Computed values

Compound & Space group & System & Method & Remark & Result \\
\hline
orthorhombic Al5 P2 Sb3 & Imm2 & neutral antimony vacancy (V$_{Sb}$) (site 1 of 2), 30-atom cell & r2SCAN meta-GGA & - & net spin moment of the cell 1 μB; largest spin moment on one atom 0.222 μB \\
Sc2TeSe & R3m & I substituting for Te, 25% I & r2SCAN meta-GGA & - & lattice constant a 3.902 Å; lattice constant c 20.84 Å; mean distance from the doped site to its 6 nearest neighbours 3.129 Å; change in volume per atom 0.983 % \\
V3Cr5 & P4/mmm & (110) surface, 4.0 Å film & HISS & - & density of states within about 0.2 eV of the Fermi level 0.844 states/eV per atom \\
orthorhombic Ge2 Pt3 & Cmcm & tantalum incorporated on the germanium sublattice (Ta$_{Ge}$) (7-fold site), 1 in 12 & DFT-LDA & - & density of states within about 0.4 eV of the Fermi level 0.385 states/eV per atom \\
monoclinic Ge1 La6 Te5 & C2/m & - & r2SCAN meta-GGA & - & density of states within about 0.4 eV of the Fermi level 0.545 states/eV per atom \\
tetragonal In4 Sr1 Y3 & P4/mmm & neutral antisite yttrium on the indium sublattice (Y$_{In}$), 32-atom cell & r2SCAN meta-GGA & - & mean outward shift of the defect site's first shell of neighbours -0.021 Å; largest shift of a host atom 0.237 Å \\
tetragonal In2 La1 Sn1 & P4/mmm & strontium incorporated on the lanthanum sublattice (Sr$_{La}$), 1 in 8 & r2SCAN meta-GGA & - & density of states within about 0.4 eV of the Fermi level 0.483 states/eV per atom \\
monoclinic Pd1 Sb4 Si2 Ti8 & C2 & neutral interstitial oxygen (O$_{i}$), 30-atom cell & DFT (PBEsol) & doubtful: it relaxed to a cell whose proportions differ from the given one's by over 8% & density of states within about 0.4 eV of the Fermi level 0.773 states/eV per atom \\
trigonal Sn2 Ta1 & P3$_{1}$12 & bismuth incorporated on the tin sublattice (Bi$_{Sn}$), 1 in 18 & DFT (PBEsol) & - & density of states within about 0.4 eV of the Fermi level 0.437 states/eV per atom \\
trigonal Au2 In2 Sn1 & P-3m1 & (10-10) face, 11.9 Å film & DFT (PBEsol) & - & theoretical band gap 0.00 eV \\
La3LuCr4C2Si4 & Amm2 & - & r2SCAN+rVV10 & - & volume 17.5 Å³ per atom \\
cubic Ga1 Ni1 Pt1 Rh1 & F-43m & (110) face, 4.2 Å film & DFT (PBEsol) & - & surface energy 1.87 J/m² \\
NbC2 & P63/mmc & - & DFT (PBEsol) & - & density of states within about 0.4 eV of the Fermi level 0.366 states/eV per atom \\
orthorhombic Pt$_{3}$Si & - & - & optB88-vdW & - & density of states within about 0.4 eV of the Fermi level 0.323 states/eV per atom \\
tetragonal Cs3 F1 H2 & I4/mmm & (100) face, 8.7 Å film & r2SCAN meta-GGA & - & electron affinity 0.48 eV \\
rhombohedral vanadium monoxide & R-3m & (11-20) face, 5.3 Å film & r2SCAN meta-GGA & doubtful & mean distance to the nearest neighbour 2.045 Å; distance between the film's outermost nuclei 4.324 Å; shortest distance between two atoms 2.026 Å \\